Crystal; Symmetry; System; Method; Remark; Result
tetragonal CoZn₂MnSe₄; P4̄2m; ε = +1.5% along [001], all other strain components zero; MACE-MPA-0 (machine-learned potential); doubtful: it relaxed to a cell whose proportions differ from the given one's by over 8%; "strain energy 0.570 meV atom⁻¹; uniaxial stress (tension positive) 0.528 GPa"
Cu10InSn; C2/m; -2.4% biaxial strain in the (010) plane, other dimensions held; DFT-PBEsol; -; "strain energy 15.95 meV atom⁻¹; mean biaxial stress (tension positive) -8.613 GPa"
tetragonal Na₂GeN₂; I4/mmm; biaxial ε_∥ = +0.75%, (100) plane; SOGGA; -; "strain energy 0.576 meV atom⁻¹; mean biaxial stress (tension positive) 0.864 GPa"
Lu2BiSbO6; R3; +1% biaxial strain in the (0001) plane, other dimensions held; DFT-r2SCAN; doubtful; "strain energy 1.787 meV atom⁻¹; mean biaxial stress (tension positive) 2.037 GPa"
orthorhombic strontium stannate (SrSnO₃); Imma; shear strain of +6.75% between the [001] and [100] directions; DFT (LDA); -; "strain energy 8.172 meV atom⁻¹; τ_shear 3.341 GPa"
monoclinic Pb₃Sn₃S₂Se₄; C2; biaxial ε_∥ = -1%, (010) plane; DFT-r2SCAN; -; "strain energy 1.702 meV atom⁻¹; mean biaxial stress (tension positive) -0.972 GPa"
zinc-blende aluminum nitride; -; ε = -1.5% along [111], all other strain components zero; DFT-PBEsol; -; "strain energy 3.344 meV atom⁻¹; uniaxial stress (tension positive) -6.746 GPa"
triclinic CaKI₂Br; P1; biaxial ε_∥ = +3%, (001) plane; DFT-PBEsol; -; "strain energy 5.412 meV atom⁻¹; mean biaxial stress (tension positive) 0.708 GPa"
2H-WSe2; P63/mmc; +1% uniaxial strain along [11-20], other dimensions held; GFN1-xTB (tight binding); -; "strain energy 1.051 meV atom⁻¹; uniaxial stress (tension positive) 1.746 GPa"
orthorhombic HfCdCu₂Se₂Te₂; Fmm2; under biaxial strain of +1% in the (001) plane, other dimensions fixed; DFT (LDA); -; "strain energy 2.004 meV atom⁻¹; mean biaxial stress (tension positive) 1.329 GPa"
BaAl2O4; P6322; +3% uniaxial strain along [0001]; DFT-r2SCAN; -; "strain energy 7.803 meV atom⁻¹; uniaxial stress (tension positive) 5.892 GPa"
tetragonal Cu₂SrBaS₂F₂; P4mm; shear strain of +2.4% between the [110] and [001] directions; r²SCAN+D4; -; "strain energy 1.313 meV atom⁻¹; τ_shear 0.993 GPa"
orthorhombic copper metasilicate (CuSiO₃); Pmma; under biaxial strain of +1% in the (001) plane, other dimensions fixed; SevenNet-0+D3(BJ) (machine-learned potential); not the ground state; "strain energy 1.323 meV atom⁻¹; mean biaxial stress (tension positive) 1.830 GPa"
w-BN; P63mc; +1.2% uniaxial strain along [11-20]; GFN1-xTB (tight binding); -; "strain energy 2.253 meV atom⁻¹; uniaxial stress (tension positive) 10.09 GPa"
orthorhombic AlGa₅N₆; Cmmm; under biaxial strain of +2% in the (001) plane, other dimensions fixed; DFT-r2SCAN; -; "strain energy 11.98 meV atom⁻¹; mean biaxial stress (tension positive) 9.844 GPa"
orthorhombic Si₃C; Imm2; under biaxial strain of -4.5% in the (001) plane, other dimensions fixed; Tersoff (force field); -; "strain energy 70.39 meV atom⁻¹; mean biaxial stress (tension positive) -18.77 GPa"
cubic RuTaAs; F4̄3m; biaxial ε_∥ = +3%, (111) plane; DFT-r2SCAN; -; "strain energy 30.31 meV atom⁻¹; mean biaxial stress (tension positive) 9.031 GPa"
cubic distrontium germanide (Sr₂Ge); Fm3̄m; -0.5% uniaxial strain parallel to [111]; DFT-r2SCAN; -; "strain energy 0.143 meV atom⁻¹; uniaxial stress (tension positive) -0.188 GPa"
Ruddlesden–Popper Sr3Ti2O7; I4/mmm; +1.6% biaxial strain in the (001) plane, other dimensions held; DFT-PBEsol; -; "strain energy 7.121 meV atom⁻¹; mean biaxial stress (tension positive) 5.366 GPa"
rhombohedral CuCo₃NbTa; R3m; biaxial ε_∥ = +1.5%, (0001) plane; PET-OMat-S (machine-learned potential); -; "strain energy 6.428 meV atom⁻¹; mean biaxial stress (tension positive) 5.151 GPa"
211 MAX phase vanadium aluminum carbide; -; +4.5% uniaxial strain parallel to [11̄00]; PET-MAD-S 1.6 (machine-learned potential); -; "strain energy 19.18 meV atom⁻¹; uniaxial stress (tension positive) 11.10 GPa"
tetragonal SnSi₂; I4₁/amd; biaxial ε_∥ = +1.6%, (110) plane; GFN1-xTB (tight binding); -; "strain energy 3.830 meV atom⁻¹; mean biaxial stress (tension positive) 1.517 GPa"
triclinic silver(II) sulfate (AgSO₄); P1̄; biaxial ε_∥ = -3%, (010) plane; PET-OMAD-S (machine-learned potential); -; "strain energy 2.847 meV atom⁻¹; mean biaxial stress (tension positive) -1.207 GPa"
orthorhombic Ta₆Te₃S; Amm2; -3% uniaxial strain parallel to [010]; r²SCAN+D3(BJ); doubtful; strain energy 13.18 meV atom⁻¹
Al2PSb; P3m1; +3% uniaxial strain along [11-20]; PET-OMat-S (machine-learned potential); -; "strain energy 5.561 meV atom⁻¹; uniaxial stress (tension positive) 2.376 GPa"
monoclinic RuPSe; P2₁/c; biaxial ε_∥ = +2.25%, (001) plane; BLYP; -; "strain energy 16.60 meV atom⁻¹; mean biaxial stress (tension positive) 6.191 GPa"
MgZrN2; R-3m; -2% biaxial strain in the (0001) plane; MACE-MPA-0+D3(BJ) (machine-learned potential); -; "strain energy 14.09 meV atom⁻¹; mean biaxial stress (tension positive) -10.36 GPa"
rhombohedral Ga₂In₃P₂Sb₃; R3m; -1% uniaxial strain parallel to [0001]; SevenNet-l3i5 (machine-learned potential); -; "strain energy 0.565 meV atom⁻¹; uniaxial stress (tension positive) -0.605 GPa"
Mo2CrS2Se4; P3m1; -2% biaxial strain in the (0001) plane; rVV10; "not the ground state; doubtful"; "strain energy 10.32 meV atom⁻¹; mean biaxial stress (tension positive) -4.226 GPa"
tetragonal cadmium silicon phosphide (CdSiP₂); I4̄2d; +1.5% uniaxial strain parallel to [100]; DFT-PBEsol; -; "strain energy 1.151 meV atom⁻¹; uniaxial stress (tension positive) 1.192 GPa"
Na2PdH6; Fm-3m; +3% uniaxial strain along [001]; MS0; -; "strain energy 1.137 meV atom⁻¹; uniaxial stress (tension positive) 1.182 GPa"
chalcostibite copper antimony disulfide; Pnma; +0.5% uniaxial strain parallel to [001]; DFT-r2SCAN; -; "strain energy 0.082 meV atom⁻¹; uniaxial stress (tension positive) 0.248 GPa"